DFT results

crystal & space group & system & measured & theory & remark & calculated band-gap energy [eV] \\
\hline
La$_2$TiZnAs$_2$O$_2$ & P-4m2 & -0.75% uniaxial strain along [100] & - & hybrid DFT (HSE06) & - & 0.00 \\
Zr$_2$Sn & P6$_3$/mmc & - & - & hybrid DFT (HSE06) & - & 0.00 \\
Pb$_2$Hg$_3$SeTe$_4$ & I4mm & - & - & hybrid DFT (HSE06) & - & 0.00 \\
CoCuAs & P4/nmm & - & - & DFT (r2SCAN) & - & 0.00 \\
CaK$_2$Se$_2$ & P-3m1 & +1.6% biaxial strain in the (10-10) plane, other dimensions held & - & MS0 & - & 2.63 \\
Ti$_4$Ru$_3$Cu & C2/m & - & - & DFT (PBEsol) & - & 0.00 \\
La$_2$InO$_2$ & I4/mmm & +1.6% biaxial strain in the (001) plane, other dimensions held & - & HSEsol & - & 0.00 \\
YScTe & P4/nmm & - & - & HSE03 & - & 0.00 \\
CaB2O4 & Cccm & - & - & hybrid DFT (HSE06) & - & 7.45 \\
rock-salt GaN & Fm-3m & +1.5% biaxial strain in the (110) plane & unstrained GaN (wurtzite, P63mc): band gap 3.42 eV & hybrid DFT (HSE06) & - & 1.63 \\
CsCl-type MgY & - & - & - & TPSS & - & 0.00 \\
SnZn$_5$Se$_3$TeS$_2$ & Cm & - & - & DFT (PBEsol) & - & 0.00 \\
K$_2$TeBrCl$_5$ & I4mm & -1.2% uniaxial strain along [100] & - & DFT (PBEsol) & - & 2.19 \\
TiFeBC & P4/nmm & - & - & DFT (PBEsol) & not the ground state & 0.00 \\
C$_4$H$_6$N$_4$O$_4$ & R-3 & at 2 GPa & - & HSE06+D3(BJ) & - & 4.32 \\
MgGaAlSe$_2$TeS & P1 & P1 order with 100% unlike pairs & - & hybrid DFT (HSE06) & - & 2.87 \\